Simulation summary

A Ga atom (bonded to 4 O at 1.81 to 1.92 Å) in am-InGaZnO₄ (defect-free quenched configuration #6) was studied in r2SCAN meta-GGA (remark: such values missed their lab check; a learned potential made the glass), where its quadrupole coupling C_Q of ⁷¹Ga equals 18.9 MHz and its field-gradient asymmetry η equals 0.15.